Computed values

Ti$_{3}$MoGa$_{2}$ (space group P$\bar{3}$m1, trigonal)
functional: DFT-r2SCAN
elastic shear modulus: 79 GPa
E: 202 GPa

ThFe$_{2}$Al$_{10}$ (space group Cmcm, orthorhombic)
functional: DFT-r2SCAN
elastic shear modulus: 84 GPa
E: 197 GPa

PbNiO3 (space group R3c)
functional: DFT-r2SCAN
elastic shear modulus: 67 GPa
E: 174 GPa

Cs2CdSnTe4 (space group I-4)
functional: DFT-r2SCAN
elastic shear modulus: 5 GPa
E: 13 GPa

TlCu$_{2}$O$_{2}$ (space group Imma, orthorhombic)
functional: DFT-r2SCAN
elastic shear modulus: 12 GPa
E: 33 GPa

ScZrSn (space group P4/nmm, tetragonal)
functional: DFT-r2SCAN
elastic shear modulus: 35 GPa
E: 93 GPa

Y$_{4}$As$_{3}$S (space group I4/mmm, tetragonal)
functional: r2SCAN+rVV10
elastic shear modulus: 61 GPa
E: 150 GPa

Hf3W2MoB4 (space group Amm2)
functional: DFT-r2SCAN
elastic shear modulus: 175 GPa
E: 425 GPa